Calculated properties

CdBrI (P3m1) was studied in optB88-vdW, where its B0 equals 20 GPa.
Hg5S3Se2 (I-4m2) was studied in PET-OMat-S (machine-learned potential), where its B0 equals 45 GPa.
ScCdSi (P-6m2) was studied in PET-OMat-S (machine-learned potential), where its B0 equals 72 GPa.
Cs2CdPbCl6 (Fm-3m) was studied in DFT-PBEsol, where its B0 equals 30 GPa.